Simulation summary

formula; space group; case; functional; remark; ΔE_f [eV per atom]; experiment
Cd3ZnSe2Te2; P3m1, no. 156; -; DFT (PBE); -; -0.51; -
Hf4Se3STe4; -; sheet; AM05; doubtful: it includes the strain energy of another functional's geometry; -1.10; -
InGaO3; R-3, no. 148; -; PBE+D3(BJ); doubtful: it includes the strain energy of another functional's geometry; -1.68; -
Mg2CdSe2S; Cmc21, no. 36; -; DFT (PBEsol); -; -1.04; -
CaBeZnGe2; P4/nmm; -; PET-MAD-S 1.6 (machine-learned potential); -; -0.35; -
2H-MoTe2; -; two-dimensional (2D) nanosheet, 1 layer; vdW-DF-cx; doubtful: it includes the strain energy of another functional's geometry; -0.12; -
TaV2MoO6; R3, no. 146; -; r²SCAN+rVV10; doubtful: it includes the strain energy of another functional's geometry; -2.41; -
Ag12Sn3Sb; Pmm2, no. 25; -; AM05; doubtful: it includes the strain energy of another functional's geometry; -0.03; -
delta-Ni2Al3; -; -; DFT (PBE); -; -0.62; formation enthalpy -283 kJ/mol (δ, 298 K)
Cd3ZnSeS3; Pmm2; -; PET-OMat-S+D3(BJ) (machine-learned potential); -; -0.68; -
InSn3; I4/mmm, no. 139; -; r2SCAN meta-GGA; -; 0.17; -
SrCu2N2; P2/m, no. 10; -; r2SCAN meta-GGA; -; 0.14; -